Computed values

In-Ga-Zn oxide (amorphous, 2:1:3 metal atomic ratio), O atom (neighbours Zn at 1.85 Å (which has 4 O), Zn at 1.94 Å (5 O), In at 2.16 Å (4 O); 3.3 Å from the defect) at an O vacancy holding one H (charge -1; as H on metal; the missing O was bonded to 3 In; nearest metals In at 2.1 Å, In at 2.6 Å, In at 2.6 Å, Ga at 2.6 Å and Ga at 3.1 Å) by r2SCAN (remark: not checked against measurements; a learned potential made the glass; the structure isn't a minimum in HSE06; it may ionize in a larger cell; metals trap two of the electrons, and in HSE06 such forms are almost never as stable as charge +1; without the cell's charged background, about 0.2 eV higher per unit of positive charge; with the core hole its sign may differ) -> initial-state O 1s core-level binding energy shift relative to the O average in the defect-free film -0.67 eV, O 1s binding energy shift without final-state effects, relative to the same atom in the absence of the defect -0.34 eV
amorphous Ga-Zn oxide (Ga:Zn = 1:1), O atom (bonded to 1 Ga and 2 Zn; 3.54 Å from the defect) at an O vacancy holding one H (charge -1; as H on metal; the missing O was bonded to 2 Ga and 1 Zn; nearest metals Ga at 1.7 Å, Ga at 2.0 Å, Zn at 2.2 Å, Ga at 3.6 Å and Ga at 3.6 Å) by r2SCAN (remark: not checked against measurements; a learned potential made the glass; metals trap two of the electrons; without the cell's charged background, about 0.2 eV higher per unit of positive charge; with the core hole its sign may differ) -> initial-state O 1s core-level binding energy shift relative to the O average in the defect-free film -0.25 eV, O 1s binding energy shift without final-state effects, relative to the same atom in the absence of the defect 0.05 eV
In-Ga-Zn oxide (amorphous, 1:4:1 metal atomic ratio), O atom (bonded to 3 Ga; 3.69 Å from the defect) at an O vacancy holding two H (charge +2; as one H on metal and a hydroxyl; the missing O was bonded to 3 Ga and 1 Zn; nearest metals Ga at 1.8 Å, Ga at 2.0 Å, Ga at 2.4 Å, Zn at 2.7 Å and Ga at 3.5 Å) by r2SCAN (remark: not checked against measurements; a learned potential made the glass; without the cell's charged background, about 0.2 eV higher per unit of positive charge; with the core hole its sign may differ) -> initial-state O 1s core-level binding energy shift relative to the O average in the defect-free film -0.18 eV, O 1s binding energy shift without final-state effects, relative to the same atom in the absence of the defect 0.12 eV
amorphous In-Zn mixed oxide with a molar In-to-Zn ratio of 5:1, O atom (bonded to 4 In; 2.98 Å from the defect) at interstitial H (charge -1; as a hydroxyl; nearest metals In at 2.6 Å, In at 2.6 Å, In at 2.7 Å, Zn at 2.9 Å and In at 2.9 Å) by r2SCAN (remark: not checked against measurements; a learned potential made the glass; it may ionize in a larger cell; metals trap two of the electrons, and in HSE06 such forms are almost never as stable as charge +1; includes a lasting rearrangement of the glass; without the cell's charged background, about 0.2 eV higher per unit of positive charge; with the core hole its sign may differ) -> initial-state O 1s core-level binding energy shift relative to the O average in the defect-free film 0.16 eV, O 1s binding energy shift without final-state effects, relative to the same atom in the absence of the defect 0.25 eV
In-Ga-Zn oxide (amorphous, 2:3:1 metal atomic ratio), O atom (bonded to 1 In, 1 Ga and 2 Zn; 3.90 Å from the defect) at interstitial H (charge -1; as a hydroxyl; nearest metals Ga at 2.6 Å, Ga at 2.6 Å, Ga at 2.8 Å, Ga at 3.4 Å and Zn at 3.4 Å) by r2SCAN (remark: not checked against measurements; a learned potential made the glass; it may ionize in a larger cell; metals trap two of the electrons, and in HSE06 such forms are almost never as stable as charge +1; without the cell's charged background, about 0.2 eV higher per unit of positive charge; with the core hole its sign may differ) -> initial-state O 1s core-level binding energy shift relative to the O average in the defect-free film -0.16 eV, O 1s binding energy shift without final-state effects, relative to the same atom in the absence of the defect -0.02 eV
In-Ga-Zn oxide (amorphous, 2:1:1 metal atomic ratio), O atom (bonded to 1 In and 3 Zn; to 1 In and 4 Zn without the defect; 3.17 Å from the defect) at an O vacancy holding one H (charge -1; as H on metal; the missing O was bonded to 2 In and 1 Ga; nearest metals In at 2.0 Å, In at 2.1 Å, Ga at 2.1 Å, Zn at 2.7 Å and Zn at 3.2 Å) by r2SCAN (remark: not checked against measurements; a learned potential made the glass; it may ionize in a larger cell; metals trap two of the electrons, and in HSE06 such forms are almost never as stable as charge +1; without the cell's charged background, about 0.2 eV higher per unit of positive charge; with the core hole its sign may differ) -> initial-state O 1s core-level binding energy shift relative to the O average in the defect-free film -0.27 eV, O 1s binding energy shift without final-state effects, relative to the same atom in the absence of the defect -0.15 eV
amorphous In-Ga mixed oxide with a molar In-to-Ga ratio of 1:5, O atom (bonded to 1 In and 2 Ga; 2.55 Å from the defect) at an O vacancy with one H 2.8 Å away (charge -1; as H on metal; the missing O was bonded to 3 Ga; the metals nearest to the vacant site are Ga at 1.5 Å, Ga at 1.7 Å, Ga at 2.2 Å, Ga at 3.2 Å and Ga at 3.3 Å) by r2SCAN (remark: not checked against measurements; a learned potential made the glass; metals trap two of the electrons, and in HSE06 such forms are almost never as stable as charge +1; without the cell's charged background, about 0.2 eV higher per unit of positive charge; with the core hole its sign may differ) -> initial-state O 1s core-level binding energy shift relative to the O average in the defect-free film -0.24 eV, O 1s binding energy shift without final-state effects, relative to the same atom in the absence of the defect 0.35 eV
amorphous In-Zn mixed oxide with a molar In-to-Zn ratio of 1:2, O atom (bonded to 1 In and 4 Zn; 3.12 Å from the defect) at interstitial H (charge -1; as H on metal; nearest metals Zn at 1.6 Å, Zn at 1.7 Å, In at 2.8 Å, Zn at 2.8 Å and Zn at 3.3 Å) by r2SCAN (remark: not checked against measurements; a learned potential made the glass; usually not the lowest form at this charge; without the cell's charged background, about 0.2 eV higher per unit of positive charge; with the core hole its sign may differ) -> initial-state O 1s core-level binding energy shift relative to the O average in the defect-free film 0.07 eV, O 1s binding energy shift without final-state effects, relative to the same atom in the absence of the defect -0.07 eV
amorphous In-Ga-Zn oxide (In:Ga:Zn = 5:1:6), O atom (bonded to 2 In and 1 Ga; 3.65 Å from the defect) at interstitial H (charge -1; as a hydroxyl; nearest metals Ga at 2.4 Å, In at 2.5 Å, Ga at 2.5 Å, Zn at 2.6 Å and Zn at 2.6 Å) by r2SCAN (remark: not checked against measurements; a learned potential made the glass; it may ionize in a larger cell; metals trap two of the electrons, and in HSE06 such forms are almost never as stable as charge +1; includes a lasting rearrangement of the glass; without the cell's charged background, about 0.2 eV higher per unit of positive charge; with the core hole its sign may differ) -> initial-state O 1s core-level binding energy shift relative to the O average in the defect-free film -0.12 eV, O 1s binding energy shift without final-state effects, relative to the same atom in the absence of the defect -0.18 eV
a-InGaZnO4 obtained at a quenching rate of 3 K ps⁻¹, O atom (bonded to 2 In and 2 Zn; 3.01 Å from the defect) at interstitial H (charge -1; as a hydroxyl; nearest metals Zn at 2.5 Å, In at 2.6 Å, In at 2.7 Å, In at 2.7 Å and In at 2.7 Å) by r2SCAN (remark: not checked against measurements; a learned potential made the glass; metals trap two of the electrons, and in HSE06 such forms are almost never as stable as charge +1; includes a lasting rearrangement of the glass; without the cell's charged background, about 0.2 eV higher per unit of positive charge; with the core hole its sign may differ) -> initial-state O 1s core-level binding energy shift relative to the O average in the defect-free film -0.11 eV, O 1s binding energy shift without final-state effects, relative to the same atom in the absence of the defect 0.47 eV
amorphous In-Ga mixed oxide with a molar In-to-Ga ratio of 1:2, O atom (bonded to 3 Ga; 3.55 Å from the defect) at an O vacancy holding one H (charge +1; as H on metal; the missing O was bonded to 1 In and 2 Ga; nearest metals Ga at 1.9 Å, In at 2.2 Å, Ga at 2.3 Å, Ga at 3.1 Å and Ga at 3.7 Å) by r2SCAN (remark: not checked against measurements; a learned potential made the glass; without the cell's charged background, about 0.2 eV higher per unit of positive charge; with the core hole its sign may differ) -> initial-state O 1s core-level binding energy shift relative to the O average in the defect-free film 0.53 eV, O 1s binding energy shift without final-state effects, relative to the same atom in the absence of the defect 0.06 eV
amorphous In-Ga oxide (In:Ga = 2:1), O atom (bonded to 2 In and 1 Ga; 3.76 Å from the defect) at interstitial H (charge -1; as H on metal; nearest metals In at 1.9 Å, In at 1.9 Å, Ga at 2.3 Å, In at 3.2 Å and Ga at 3.3 Å) by r2SCAN (remark: not checked against measurements; a learned potential made the glass; usually not the lowest form at this charge; without the cell's charged background, about 0.2 eV higher per unit of positive charge; with the core hole its sign may differ) -> initial-state O 1s core-level binding energy shift relative to the O average in the defect-free film 0.03 eV, O 1s binding energy shift without final-state effects, relative to the same atom in the absence of the defect -0.22 eV
amorphous Ga-Zn mixed oxide with a molar Ga-to-Zn ratio of 1:2, O atom (bonded to 1 Ga and 3 Zn; 2.87 Å from the defect) at an O vacancy holding two H (charge 0; as two H on metals; the missing O was bonded to 1 Ga and 3 Zn; nearest metals Ga at 1.8 Å, Zn at 2.1 Å, Zn at 2.2 Å, Zn at 3.1 Å and Zn at 3.2 Å) by r2SCAN (remark: not checked against measurements; a learned potential made the glass; includes a lasting rearrangement of the glass; with the core hole its sign may differ) -> initial-state O 1s core-level binding energy shift relative to the O average in the defect-free film 0.87 eV, O 1s binding energy shift without final-state effects, relative to the same atom in the absence of the defect 0.13 eV
In-Ga-Zn oxide (amorphous, 1:1:2 metal atomic ratio), O atom (bonded to 1 In and 2 Zn; 3.62 Å from the defect) at an O vacancy with one H 3.1 Å away (charge -1; as H on metal; the missing O was bonded to 1 In, 1 Ga and 2 Zn; the metals nearest to the vacant site are In at 1.7 Å, In at 2.1 Å, Zn at 2.2 Å, Ga at 2.7 Å and Zn at 3.2 Å) by r2SCAN (remark: not checked against measurements; a learned potential made the glass; metals trap two of the electrons, and in HSE06 such forms are almost never as stable as charge +1; includes a lasting rearrangement of the glass; without the cell's charged background, about 0.2 eV higher per unit of positive charge; with the core hole its sign may differ) -> initial-state O 1s core-level binding energy shift relative to the O average in the defect-free film -0.71 eV, O 1s binding energy shift without final-state effects, relative to the same atom in the absence of the defect -0.04 eV
amorphous In-Zn mixed oxide with a molar In-to-Zn ratio of 2:1, O atom (bonded to 1 In and 2 Zn; 2.60 Å from the defect) at an O vacancy holding one H (charge -1; as H on metal; the missing O was bonded to 2 In and 2 Zn; nearest metals Zn at 1.8 Å, In at 1.8 Å, Zn at 2.3 Å, In at 2.3 Å and Zn at 3.3 Å) by r2SCAN (remark: not checked against measurements; a learned potential made the glass; the structure isn't a minimum in HSE06; it may ionize in a larger cell; metals trap two of the electrons, and in HSE06 such forms are almost never as stable as charge +1; without the cell's charged background, about 0.2 eV higher per unit of positive charge; with the core hole its sign may differ) -> initial-state O 1s core-level binding energy shift relative to the O average in the defect-free film -0.21 eV, O 1s binding energy shift without final-state effects, relative to the same atom in the absence of the defect 0.00 eV
amorphous In-Ga-Zn oxide (In:Ga:Zn = 3:2:1), O atom (bonded to 2 In and 2 Ga; 3.65 Å from the defect) at an O vacancy (charge +2; the missing O was bonded to 1 In and 2 Ga; nearest metals In at 2.2 Å, Ga at 2.4 Å, Ga at 3.2 Å, In at 3.7 Å and Ga at 3.8 Å) by r2SCAN (remark: not checked against measurements; a learned potential made the glass; without the cell's charged background, about 0.2 eV higher per unit of positive charge; with the core hole its sign may differ) -> initial-state O 1s core-level binding energy shift relative to the O average in the defect-free film 0.65 eV, O 1s binding energy shift without final-state effects, relative to the same atom in the absence of the defect 0.18 eV
In-Ga-Zn oxide (amorphous, 1:1:4 metal atomic ratio), O atom (bonded to 1 In and 2 Zn; 3.07 Å from the defect) at an O vacancy (charge +2; the missing O was bonded to 1 In, 1 Ga and 2 Zn; nearest metals Zn at 2.6 Å, In at 2.6 Å, Ga at 2.7 Å, Zn at 2.8 Å and Ga at 3.2 Å) by r2SCAN (remark: not checked against measurements; a learned potential made the glass; without the cell's charged background, about 0.2 eV higher per unit of positive charge; with the core hole its sign may differ) -> initial-state O 1s core-level binding energy shift relative to the O average in the defect-free film -0.22 eV, O 1s binding energy shift without final-state effects, relative to the same atom in the absence of the defect -0.09 eV
amorphous In-Ga mixed oxide with a molar In-to-Ga ratio of 1:1, O atom (bonded to 1 In and 2 Ga; 3.51 Å from the defect) at interstitial H (charge +1; as a hydroxyl; nearest metals In at 2.5 Å, Ga at 2.5 Å, Ga at 2.7 Å, Ga at 3.1 Å and Ga at 3.1 Å) by r2SCAN (remark: not checked against measurements; a learned potential made the glass; includes a lasting rearrangement of the glass; without the cell's charged background, about 0.2 eV higher per unit of positive charge; with the core hole its sign may differ) -> initial-state O 1s core-level binding energy shift relative to the O average in the defect-free film -0.61 eV, O 1s binding energy shift without final-state effects, relative to the same atom in the absence of the defect 0.04 eV
amorphous In-Ga-Zn oxide (In:Ga:Zn = 1:2:1), O atom (bonded to 2 Ga and 1 Zn; 3.43 Å from the defect) at an O vacancy (charge 0; the missing O was bonded to 2 Ga and 1 Zn; nearest metals Ga at 1.6 Å, Ga at 1.9 Å, Zn at 2.6 Å, Ga at 3.0 Å and Ga at 3.1 Å) by r2SCAN (remark: not checked against measurements; a learned potential made the glass; with the core hole its sign may differ) -> initial-state O 1s core-level binding energy shift relative to the O average in the defect-free film 0.36 eV, O 1s binding energy shift without final-state effects, relative to the same atom in the absence of the defect 0.10 eV
In-Ga-Zn oxide (amorphous, 1:3:6 metal atomic ratio), O atom (bonded to 1 In and 2 Ga; 3.20 Å from the defect) at an O vacancy (charge 0; the missing O was bonded to 1 Ga and 3 Zn; nearest metals Ga at 1.6 Å, Zn at 1.7 Å, Zn at 1.8 Å, Zn at 2.7 Å and Zn at 3.0 Å) by r2SCAN (remark: not checked against measurements; a learned potential made the glass; with the core hole its sign may differ) -> initial-state O 1s core-level binding energy shift relative to the O average in the defect-free film -0.30 eV, O 1s binding energy shift without final-state effects, relative to the same atom in the absence of the defect -0.20 eV
amorphous Ga-Zn mixed oxide with a molar Ga-to-Zn ratio of 1:5, O atom (bonded to 1 Ga and 2 Zn; 3.38 Å from the defect) at interstitial H (charge +1; as a hydroxyl; nearest metals Zn at 2.3 Å, Zn at 2.4 Å, Zn at 2.4 Å, Ga at 2.6 Å and Zn at 3.1 Å) by r2SCAN (remark: not checked against measurements; a learned potential made the glass; includes a lasting rearrangement of the glass; without the cell's charged background, about 0.2 eV higher per unit of positive charge; with the core hole its sign may differ) -> initial-state O 1s core-level binding energy shift relative to the O average in the defect-free film -0.30 eV, O 1s binding energy shift without final-state effects, relative to the same atom in the absence of the defect 0.36 eV
amorphous Ga-Zn mixed oxide with a molar Ga-to-Zn ratio of 2:1, O atom (neighbours Ga at 1.83 Å (which has 4 O), Ga at 1.86 Å (4 O), Zn at 1.89 Å (4 O)), quenched sample no. 5, free of defects by r2SCAN (remark: not checked against measurements; a learned potential made the glass) -> initial-state O 1s core-level binding energy shift relative to the O average in the defect-free film 0.03 eV
amorphous Ga-Zn mixed oxide with a molar Ga-to-Zn ratio of 5:1, O atom (bonded to 3 Ga; 2.73 Å from the defect) at an O vacancy (charge +2; the missing O was bonded to 3 Ga; nearest metals Ga at 1.8 Å, Ga at 1.9 Å, Ga at 2.6 Å, Ga at 3.2 Å and Ga at 3.3 Å) by r2SCAN (remark: not checked against measurements; a learned potential made the glass; includes a lasting rearrangement of the glass; without the cell's charged background, about 0.2 eV higher per unit of positive charge; with the core hole its sign may differ) -> initial-state O 1s core-level binding energy shift relative to the O average in the defect-free film 0.83 eV, O 1s binding energy shift without final-state effects, relative to the same atom in the absence of the defect 0.43 eV
amorphous In-Ga-Zn oxide (In:Ga:Zn = 3:1:1), O atom (bonded to 3 In and 1 Ga; 3.33 Å from the defect) at interstitial H (charge +1; as a hydroxyl; nearest metals Zn at 2.4 Å, Zn at 2.4 Å, In at 2.7 Å, In at 2.9 Å and Ga at 3.0 Å) by r2SCAN (remark: not checked against measurements; a learned potential made the glass; without the cell's charged background, about 0.2 eV higher per unit of positive charge; with the core hole its sign may differ) -> initial-state O 1s core-level binding energy shift relative to the O average in the defect-free film 0.42 eV, O 1s binding energy shift without final-state effects, relative to the same atom in the absence of the defect -0.02 eV
In-Ga-Zn oxide (amorphous, 3:1:2 metal atomic ratio), O atom (bonded to 1 In, 1 Ga and 2 Zn; 2.86 Å from the defect) at interstitial H (charge -1; as a hydroxyl; nearest metals Ga at 2.3 Å, Zn at 2.6 Å, In at 2.7 Å, Ga at 2.8 Å and In at 2.8 Å) by r2SCAN (remark: not checked against measurements; a learned potential made the glass; it may ionize in a larger cell; metals trap two of the electrons, and in HSE06 such forms are almost never as stable as charge +1; without the cell's charged background, about 0.2 eV higher per unit of positive charge; with the core hole its sign may differ) -> initial-state O 1s core-level binding energy shift relative to the O average in the defect-free film 0.63 eV, O 1s binding energy shift without final-state effects, relative to the same atom in the absence of the defect -0.16 eV
amorphous In-Ga mixed oxide with a molar In-to-Ga ratio of 3:1, O atom (bonded to 3 In and 1 Ga; 2.88 Å from the defect) at an O vacancy (charge +2; the missing O was bonded to 4 In; nearest metals In at 2.5 Å, In at 2.6 Å, In at 2.7 Å, In at 2.8 Å and Ga at 2.9 Å) by r2SCAN (remark: not checked against measurements; a learned potential made the glass; without the cell's charged background, about 0.2 eV higher per unit of positive charge; with the core hole its sign may differ) -> initial-state O 1s core-level binding energy shift relative to the O average in the defect-free film 0.30 eV, O 1s binding energy shift without final-state effects, relative to the same atom in the absence of the defect 0.20 eV